Calculated properties

Formula  Space group  Case  Functional  Remark  Result
2H-WS2 (P63/mmc) substitutionally doped with tantalum to 3.7×10²⁰ cm⁻³ (2% of the tungsten sites)  -  layered bulk, periodic dopants (q = 0), undoped r2SCAN+rVV10 cell, w/o SOC  TASK on r2SCAN+rVV10 geometries  not checked against measurements  number of free holes per dopant atom 1
β-Si3N4  P63/m  Si-site P (PSi), charge state -1, off-site P (interstitial–vacancy-like), free-carrier scattering neglected, defect concentration 1×10²⁰ cm⁻³, directionally averaged  HSE06 (partly with r2SCAN force constants) + T-matrix and Boltzmann transport  the same calculation in r2SCAN missed its lab check on dopants that give free carriers; this method makes the pure crystal's conductivity far too high  κ_lat at 300 K with the defects modeled as pure mass disorder 203 W/m·K
clean Cu(100)  -  surface Cu atom (bonded to 8 Cu, and to Si of the adsorbate; 0.1 Å above the adsorbate-free surface's top heavy atom; one of 2 alike) beside the adsorbed product of the step SiMe3(NMe2) → SiMe3* + NMe2*, coverage = 0.99/nm2  r2SCAN ΔSCF on r2SCAN+rVV10 geometries  its lab check passed, but had no case like this; the product may have lower forms  Cu 2p3/2 core-level binding energy relative to EF (calibrated against one experimental peak) 932.70 eV; Cu 2p3/2 binding energy shift relative to the substrate peak -0.10 eV; initial-state contribution to the substrate-referenced copper 2p3/2 binding-energy shift -0.27 eV; final-state relaxation term in BE(Cu 2p3/2) − BE(substrate Cu 2p3/2) 0.17 eV
amorphous form of HfF4  -  reaction Hf(Me2amd)* + 3 F* → Hf vacancy + HfF3(Me2amd)(g) (Me2amd = N,N'-dimethylacetamidinate) at a top Hf atom (originally bonded to 6 F), surface unit cell of 1.39 nm²  r2SCAN+rVV10  not checked against measurements; one site of one small amorphous model  desorption energy of the volatile etch product 3.74 eV
bare hexagonal La2O3(0001)  -  reaction HfCl4 → HfCl3* + Cl* (dissociative adsorption), surface cell area 1.20 nm²  transition-state theory on r2SCAN+rVV10  this method missed its lab check on barriers; a lower path may exist; the saddle may be that of another motion  log10 of the rate coefficient in s⁻¹ for crossing the barrier out of the adsorbed state at 100 °C 2.8; log10 of the rate coefficient in s⁻¹ for crossing the barrier out of the adsorbed state at 200 °C 4.8; log10 of the rate coefficient in s⁻¹ for crossing the barrier out of the adsorbed state at 300 °C 6.1; log10 of the rate coefficient in s⁻¹ for crossing the barrier out of the adsorbed state at 400 °C 7.1
a-InGaZnO (In:Ga:Zn = 2:1:2)  -  In atom (bonded to 6 O; to 5 O without the defect; 2.81 Å from the defect) at interstitial H (charge -1; as a hydroxyl; nearest metals Zn at 2.5 Å, In at 2.6 Å, Ga at 2.6 Å, Zn at 2.6 Å and Zn at 2.7 Å)  DFT-r2SCAN  such values missed their lab check, which had only other elements; a learned potential made the glass; it may ionize in a larger cell; metals trap two of the electrons, and in HSE06 such forms are almost never as stable as charge +1  ¹¹⁵In quadrupolar coupling constant C_Q 186 MHz; quadrupole asymmetry parameter η 0.77
amorphous indium gallium oxide with an atomic In:Ga ratio of 1:5  -  O atom (bonded to 4 Ga; 2.54 Å from the defect) at interstitial H (charge +1; as a hydroxyl; nearest metals Ga at 2.4 Å, Ga at 2.5 Å, In at 2.5 Å, Ga at 2.8 Å and Ga at 2.9 Å)  HSE06 on r2SCAN geometries  such values missed their lab check; a learned potential made the glass  ¹⁷O NMR quadrupolar coupling parameter C_Q 2.94 MHz
silicon nitride Si-N scission by OH⁻ with N(CH3)4⁺ (aqueous, cluster model Si(OH)3-NH2)  -  with 3 extra water molecules treated explicitly, 1 mol L⁻¹ preassembled etchant, via an associative pathway  ωB97M-V/SMD//B3LYP-D4  this method missed its lab check; the change with temperature is unreliable; ωB97M-V's Si-N barriers are far below those from measured etch rates  effective activation Gibbs energy at 80 °C (maximum rise above the lowest preceding minimum, reactants included) 49.8 kJ mol⁻¹; log10(k_Eyring/s⁻¹) per bond at 80 °C with 1 mol/L pre-associated etchant 5.5
aqueous oxidation of the Si-Si bond of SiH(GeH3)(SiH3)-SiH3 (a cluster model of SiGe) by peracetic acid  -  3 additional explicit water molecules, 1 M etchant, single-step oxidation  LC-ωPBE-D3(BJ)/SMD//B3LYP-D4  this method missed its lab check; the change with temperature is unreliable  common logarithm of the transition-state theory (TST) rate per bond per second in 1 molar etchant at 80 °C -8.2
O1 Zn1  -  Zn-site Zr (ZrZn), 1E20 defects/cc, defect charge +2, free-carrier scattering off  r2SCAN + T-matrix and Boltzmann transport  this method missed its lab check on dopants that give free carriers; the change in the bonds probably reaches beyond the atoms calculated; the longest shear waves are probably too slow  mean rate of pure mass-difference scattering of phonons by defects at 0.5 THz 0.0020 ns⁻¹; mean rate of pure mass-difference scattering of phonons by defects at 1 THz 0.032 ns⁻¹
gaseous Rh(PF3)4⁻  -  singlet, anion of: tetrakis(trifluorophosphine)rhodium  ωB97X-D3(BJ)  -  centre-to-ligand Rh–P distance 2.165 Å; smallest P–Rh–P bond angle 109 deg; largest angle subtended at Rh by two P atoms 110 deg
clean W(100)  -  one impact of a neutral 25 eV He atom, incident along the normal, on a line that passes 1.46 Å from W at the top and 1.59 Å from W at the top, slab at 0 K  RPBE molecular dynamics  not checked against measurements; the slab relaxed to another structure in this functional; one trajectory, not a mean  largest depth attained by He along the inward normal from the uppermost host atom (negative above it) 1.14 Å; greatest recoil energy of any of the slab's atoms 2.51 eV